Simulation summary

We ran PBEsol on r2SCAN+rVV10 geometries on perovskite-phase BaTiO3 with Sr occupying 4 of the Ba sites and Zr occupying 4 of the Ti sites in 8 formula units (one quasi-random cell, stress-free, space group P1, pseudocubic axes a ≤ b ≤ c) (remark: not checked against measurements) and found that its mean Born effective charge Z*_aa of Ti is 6.10 e, its mean Ti BEC along b is 5.89 e, its mean Born effective charge Z*_cc of Ti is 5.79 e, its mean Born effective charge Z*_aa of Zr is 6.35 e, its mean Zr BEC along b is 6.32 e and its mean Born effective charge Z*_cc of Zr is 6.24 e. We ran PBEsol on r2SCAN+rVV10 geometries on TiO2 in the anatase structure with 1 Ti vacancy accompanying 4 Ti-site P per 16 formula units (lowest arrangement found, stress-free, space group P1, the ideal anatase cell's axes a ≤ b) (remark: not checked against measurements) and found that its mean Born effective charge Z*_aa of Ti is 6.08 e, its mean Ti BEC along b is 5.02 e, its mean Born effective charge Z*_cc of Ti is 5.04 e, its mean Born effective charge Z*_aa of P is 4.16 e, its mean P BEC along b is 4.51 e and its mean Born effective charge Z*_cc of P is 3.53 e. We ran PBEsol on r2SCAN+rVV10 geometries on perovskite-phase BaTiO3 with La occupying 4 of the Ba sites and Ga occupying 4 of the Ti sites in 8 formula units (one quasi-random cell, stress-free, space group Cc, pseudocubic axes a ≤ b ≤ c) (remark: not checked against measurements) and found that its mean Born effective charge Z*_aa of Ti is 6.24 e, its mean Ti BEC along b is 6.24 e, its mean Born effective charge Z*_cc of Ti is 6.16 e, its mean Born effective charge Z*_aa of Ga is 3.76 e, its mean Ga BEC along b is 3.76 e and its mean Born effective charge Z*_cc of Ga is 3.75 e. When perovskite CaTiO3 with 2 Sr for Ca and 2 Hf for Ti in 8 formula units (one quasi-random cell, stress-free, space group Cc, pseudocubic axes a ≤ b ≤ c) is calculated with PBEsol on r2SCAN+rVV10 geometries (remark: not checked against measurements), the mean Born effective charge Z*_aa of Ti is 6.34 e, the mean Ti BEC along b is 6.34 e, the mean Born effective charge Z*_cc of Ti is 5.65 e, the mean Born effective charge Z*_aa of Hf is 6.30 e, the mean Hf BEC along b is 6.30 e and the mean Born effective charge Z*_cc of Hf is 5.64 e.